Simulation summary

The reaction SiH(NMe2)3 → SiH(NMe2)2* + NMe2* (dissociative adsorption) on bare Si(100), with buckled dimers (p(2×2)) (1.18 nm² cell) was studied in rev-vdW-DF2//r²SCAN+rVV10 (remark: r2SCAN+rVV10 missed its lab check on barriers), where its activation barrier (from the adsorbed state) equals 0.46 eV and its transition-state energy (relative to the separated reactants) equals -1.58 eV. A Zn atom (bonded to 4 O; 3.95 Å from the defect) at an O vacancy holding one H (charge +1; as H on metal; the missing O was bonded to 3 In and 1 Zn; nearest metals In at 2.0 Å, In at 2.1 Å, Zn at 2.5 Å, In at 2.6 Å and Zn at 3.2 Å) in a-In–Ga–Zn–O with cation ratio In:Ga:Zn = 2:1:3 was studied in LAK on r²SCAN geometries (remark: such values missed their lab check; a learned potential made the glass), where its quadrupole coupling C_Q of ⁶⁷Zn equals -25.4 MHz. Within r²SCAN ΔSCF on r²SCAN+rVV10 geometries, a C atom (in a molecule with no bond to the surface; bonded to H, 2 C and Ru; C-C 1.41 to 1.42 Å, C-Ru 2.21 Å; one of 6 alike) of intact adsorbed (benzene)(1,3-cyclohexadiene)ruthenium on hydroxylated (0001) surface of α-Al2O3 with a bridging OH density of 15.3 nm⁻² (adsorbed at a surface density of 0.73 × 10¹⁴ per cm²) (remark: not checked against measurements) is found to have a core-level C 1s binding-energy shift (relative to C bonded to H, 2 C and Ru in gaseous Ru(C6H6)(chd), a mean over 6 such atoms) of -0.91 eV, an initial-state part of the C 1s shift (relative to C bonded to H, 2 C and Ru in gaseous Ru(C6H6)(chd), a mean over 6 such atoms) of -0.30 eV and a final-state (screening) part of the C 1s shift (relative to C bonded to H, 2 C and Ru in gaseous Ru(C6H6)(chd), a mean over 6 such atoms) of -0.61 eV. Within B2GP-PLYP-D3(BJ)//ωB97X-D3(BJ), the gas-phase dissociation Sn(OH)(iPr-amd) → Sn(iPr-amd) + OH (iPr-amd: N,N'-diisopropylacetamidinato) (remark: not checked against measurements) is found to have a bond dissociation energy at 0 K of 3.90 eV. B_C–V_C in C [Fd-3m] (net spin moment: 1 μB for charge -2, 0 μB for charge -3) was studied in HISS + one-dimensional multiphonon theory with HSE06 coupling (remark: the pair isn't bound at some charges; an unsure charge correction; the repulsion is overstated; such values missed their lab check badly, and real capture can be far faster), where its direct multiphonon capture cross-section at 300 K (electron capture at charge -2) equals 5.8e-22 cm². A C atom (in C11H24N3Zr; bonded to 3 H and N; one of 5 alike) of reacted ZrCp(NMe2)3 (turned into C11H24N3Zr (with H from the slab, on Hf and O)) on hydroxylated m-HfO2(001) at a bridging OH coverage of 7.6 nm⁻² (adsorbed at a surface density of 0.95 × 10¹⁴ per cm²) was studied in r²SCAN+rVV10 (remark: other products may be lower), where its shortest bond length C-H equals 1.09 Å, its longest bond length C-H equals 1.10 Å, its bond length C-N equals 1.44 Å and its height above the adsorbate-free surface's top heavy atom equals 4.8 Å. gaseous BH2Br (name: bromoborane) was studied in G0W0@ωB97X-D3(BJ)//ωB97X-D3(BJ) (remark: not checked against measurements), where its binding energy of occupied level 6 (counted from the highest, with levels of like energy grouped) equals 24.7 eV. Ca_Al–Ge_Al in AlN (charge -1, spin 1/2, about C1 symmetry, nucleus: Ca with 5 N at 2.19 to 2.96 Å, part of the defect, 3.28 Å from the atom with the most spin) was studied in DD-PBE0 on HSE06 geometries (remark: this charge is never the stable one; the isotropic part lacks core polarization), where its isotropic ⁴³Ca hyperfine coupling a equals -0.04 MHz and its axial ⁴³Ca hyperfine coupling b (A∥ = a + 2b) equals -0.12 MHz. Within TASK on r²SCAN+rVV10 geometries, a short-circuited TiN(111)/Hf0.5Zr0.5O2(001)/TiN(111) capacitor with a polar Pca2_1 film and Ti-terminated electrodes (8 cation planes (ordered alloy), rock-salt TiN under strain to fit the film, abrupt single-domain interfaces, polarization taken relative to cubic fluorite, Pt for the metal of the electrode's first plane at the top interface, polarized toward the top interface) (remark: not checked against measurements; an electrode reconstructed) is found to have an out-of-plane electric field in the film (negative if it opposes the polarization) of 10.8 MV/cm. the decomposition of adsorbed SiH4 to adsorbed SiH3 and adsorbed H on silicon-terminated TaSi2(10-12) with 11.8 preadsorbed silicon atoms per square nanometer (surface cell area 1.53 nm²) was studied in r²SCAN+rVV10//rev-vdW-DF2 (remark: not checked against measurements), where its reaction energy (each species adsorbed separately) equals -1.37 eV. Ir(100) slab, initially bare, with I surface coverage of 10.2 atoms per square nanometre (1.18 nm² surface cell) was studied in r²SCAN+rVV10 (remark: a rebuilt layer, which a real surface needn't reach; this method missed its lab check on level shifts), where its work function equals 6.00 eV and its change in work function from the unmodified surface equals 0.27 eV. Within rev-vdW-DF2, a SnSSe/SnSe2 van der Waals bilayer in AbC BcA stacking, upper SnSSe layer with S facing SnSe2, Se facing vacuum and Sn in between (stacking listed bottom to top, anions in uppercase, layers strained to a common in-plane lattice constant) (remark: not checked against measurements) is found to have an electrostatic potential step (vacuum above minus below) of 269.8 mV, an interlayer shear mode of rigid layers of 13.1 cm-1 and an interlayer breathing mode of rigid layers of 27.0 cm-1. Within HSE06, the Co_In defect in bixbyite In2O3 (indium site having 6 oxygen neighbours, mean distance 2.18 Å, excess of spin-up over spin-down worth 4 μB at charge 0 and 3 μB at charge -1) (remark: such energies were too low in their lab check) is found to have a vertical photoionization energy (electron release from charge -1) of 1.42 eV. Within transition-state theory on ωB97M-V//r²SCAN+rVV10, the reaction O-Ni(acac)* + N2H4 → O-Ni(NHNH2)* + Hacac (co-reactant's ligand exchange; following O-H* + Ni(acac)2 → O-Ni(acac)* + Hacac; the grafted Ni is bonded to one O and one OH of the surface) on α-cristobalite SiO2(101) with 4.9 single silanols per nm² (1.63 nm² cell) (remark: r2SCAN+rVV10 missed its lab check on barriers; a spin crossing wasn't calculated; the products lie above the transition state) is found to have a log10 of the rate constant of crossing the barrier in s⁻¹ (from the adsorbed state, 300 °C) of 2.8 and a log10 of the rate constant of crossing the barrier in s⁻¹ (from the adsorbed state, 400 °C) of 4.4. Within binary-encounter-Bethe (BEB) theory on G0W0 levels//ωB97X-D3(BJ), gaseous TeOF2 (name: difluorooxotellurium) (remark: not checked against measurements) is found to have a total electron-impact ionization cross section at 12 eV of 0.0220 Å², a total electron-impact ionization cross section at 15 eV of 0.491 Å², a total electron-impact ionization cross section at 20 eV of 1.86 Å², a total electron-impact ionization cross section at 30 eV of 4.26 Å², a total electron-impact ionization cross section at 50 eV of 6.67 Å² and a total electron-impact ionization cross section at 70 eV of 7.54 Å². Within PBE0-D3(BJ)//ωB97X-D3(BJ), the gas-phase formation of Zr(OH)3F and HF from Zr(OH)2F2 and H2O by protonolysis (remark: the same calculation in ωB97M-V missed its lab check on transition metals' reaction enthalpies) is found to have a reaction enthalpy at 298 K of 51.8 kJ/mol.